First-principles data

Within r²SCAN+SOC, a Vac_V⁰ center in orthorhombic VMo2 (Cmcm, No. 63) (36-atom simulation cell) is found to have a N(E) within ~0.4 eV of EF of 0.659 states/eV per atom.
orthorhombic Sc6MnGa5 (Immm, No. 71) was studied in HISS, where its N(E) within ~0.4 eV of EF equals 0.273 states/eV per atom.